Computed values

At the DFT-LDA level, SnCs$_2$I$_3$Br (I4mm, tetragonal) shows a hole mass (harmonic mean over directions) of 0.090 m_e.
At the r2SCAN meta-GGA level, potassium monoxide (K$_2$O) (Pnma, orthorhombic) shows a hole mass (harmonic mean over directions) of 3.240 m_e.
At the DFT-LDA level, ZnHgCd$_2$Te$_4$ (Amm2, orthorhombic) shows a hole mass (harmonic mean over directions) of 0.082 m_e.
According to GGA-PBEsol, Ba2PI (R-3m) has a hole mass (harmonic mean over directions) of 1.172 m_e, a shear modulus (Hill average) of 15.28 GPa, a Young's modulus (Hill average) of 38.90 GPa, an elastic constant C11 of 51.72 GPa and an elastic constant C12 of 16.72 GPa.
At the SCAN+rVV10 level, RuZrLiSb (F$\bar{4}$3m, cubic) shows a hole mass (harmonic mean over directions) of 0.627 m_e.
At the r2SCAN meta-GGA level, Cu$_2$AgKBr$_4$ (I222, orthorhombic) shows a hole mass (harmonic mean over directions) of 1.288 m_e.
According to GGA-PBEsol, Ga$_2$Na$_2$SSe$_3$ (C2, monoclinic) has a hole mass (harmonic mean over directions) of 0.492 m_e, a shear modulus (Hill average) of 7.44 GPa, a Young's modulus (Hill average) of 20.64 GPa, a Poisson's ratio (Hill average) of 0.387 and a longitudinal speed of sound in a polycrystal of 3.278 km/s.
According to GGA-PBEsol, BiLuO$_4$ (P2/c, monoclinic) (remark: doubtful) has a hole mass (harmonic mean over directions) of 1.086 m_e.
At the GGA-PBEsol level, PbH$_4$O$_2$BrCl (Cm, monoclinic) shows a hole mass (harmonic mean over directions) of 1.802 m_e, a shear modulus (Hill average) of 2.47 GPa, a Young's modulus (Hill average) of 6.78 GPa, a Poisson's ratio (Hill average) of 0.371 and a longitudinal speed of sound in a polycrystal of 1.867 km/s.
At the mTASK level, LuRhH6 (R-3m) shows a hole mass (harmonic mean over directions) of 0.308 m_e.
According to DFT-LDA, Ba3SiSe3SO (Cm) (remark: doubtful) has a hole mass (harmonic mean over directions) of 0.651 m_e.
At the HLE17 level, AlGa$_2$P$_2$N (I$\bar{4}$m2, tetragonal) shows a hole mass (harmonic mean over directions) of 0.337 m_e.
According to GGA-PBEsol, BeZn2SeTeS (Cm) has a hole mass (harmonic mean over directions) of 0.306 m_e, a shear modulus (Hill average) of 33.08 GPa, a Young's modulus (Hill average) of 85.11 GPa, a highest zone-centre vibration of the computed cell of 527.7 cm⁻¹, an energy of mixing from BeZn2SeTe2 and BeZn2SeS2 in the P3m1 structure of 16.51 meV/atom and a Poisson's ratio (Hill average) of 0.286.
At the TM level, CdSrSSe (R3m, rhombohedral) shows a hole mass (harmonic mean over directions) of 0.569 m_e.
According to r2SCAN+rVV10, Al$_2$Sc$_5$N$_7$ (R$\bar{3}$m, rhombohedral) has a hole mass (harmonic mean over directions) of 0.433 m_e.
At the BEEF-vdW level, YAuSSe (Cmm2) (remark: doubtful) shows a hole mass (harmonic mean over directions) of 0.597 m_e.